| Crystal | Space group | Theory | Remark | top zone-centre optical mode [cm-1] |
|---|---|---|---|---|
| YScSb | I4/mmm | PET-OMat-S (machine-learned potential) | without LO-TO splitting | 223 |